DFT results

## ZrRh2 in No. 62, (100) surface plane, slab thickness = 5.5 Å
MACE-MPA-0 (machine-learned potential) results
surface energy per unit area: 2.0 J/m2